Calculated properties

At the vdW-DF2 level, orthorhombic AlInSbBi [Pmm2] ((010) in-plane biaxial strain of -1.6%) shows an energy relative to the unstrained cell of 4.017 meV/atom and a mean in-plane stress, positive in tension of -1.047 GPa.